With GGA-PBE, we obtain for MnSe (space group R3̄m) a max. atomic spin moment m_s of 4.058 μ_B. Calculations on B substituting for Ge in GeSiS4 (space group I-4) (1 in 5) with GGA-PBE yield a max. atomic spin moment m_s of 0.093 μ_B. With GGA-PBE, we obtain for Pb replacing Al in AlGaO₃ (space group P1̄) (1 in every 6 substituted) a max. atomic spin moment m_s of 0.416 μ_B. With GGA-PBE, we obtain for a neutral Ge vacancy (site 2 of 2) in ordered Ge₂.₅Si₀.₅N₄ (space group I4̄) (28 atoms per supercell) (remark: doubtful) a max. atomic spin moment m_s of 0.262 μ_B. Calculations on a neutral native Mo interstitial in 2H-MoS₂ (24 atoms per supercell) with DFT-LDA yield a max. atomic spin moment m_s of 0.000 μ_B. With r2SCAN meta-GGA, we obtain for Ba₂NbRuO₆ (space group Fm3̄m) a max. atomic spin moment m_s of 0.639 μ_B. With GGA-PBE, we obtain for P replacing O (next to 2 Zr) in Pb₂ZrTiO₆ (space group Pmm2) (8.33% P-doped) a max. atomic spin moment m_s of 0.273 μ_B. Calculations on a nanosheet of NiPS₃ (space group C2/m) (1L) with r2SCAN+rVV10 (remark: not the ground state) yield a max. atomic spin moment m_s of 1.412 μ_B. Calculations on O'3-NaNiO₂(100) (7.5 Å thin film) with GGA-PBEsol (remark: doubtful: the cells may differ in a second way, such as a distortion that only some of them made, so their differences needn't come from the stated change) yield a max. atomic spin moment m_s of 0.639 μ_B. Calculations on ilmenite NiTiO₃(0001) (13.6 Å thin film) with GGA-PBEsol yield a max. atomic spin moment m_s of 1.411 μ_B. With r2SCAN meta-GGA, we obtain for HfTi₂VO₈ (space group P2/m) a max. atomic spin moment m_s of 1.008 μ_B. Calculations on NaCrSe₂(112̄0) (space group R3̄m) (7.6 Å thin film) with GGA-PBE yield a max. atomic spin moment m_s of 3.062 μ_B. With rev-vdW-DF2, we obtain for a neutral N vacancy (site 7 of 8) in ScB₇N₈ (space group Cm) (48 atoms per supercell) a max. atomic spin moment m_s of 0.087 μ_B. With GGA-PBEsol, we obtain for Ge substituting for B (site 2 of 4) in InAlB4N6 (space group Cm) (1 in 12) a max. atomic spin moment m_s of 0.054 μ_B. Experimentally, MnAl2O4 (Fd-3m) has an ordered moment of 3.7 μB (spinel, for Mn, neutron diffraction). Calculations on MnAl₂O₄ spinel (space group Fd3̄m) with MS2 yield a max. atomic spin moment m_s of 4.411 μ_B. Calculations on a (0001) film of Gd2O3 (about 12 Å thick, with Se for the outermost O) with GGA-PBEsol yield a max. atomic spin moment m_s of 6.777 μ_B.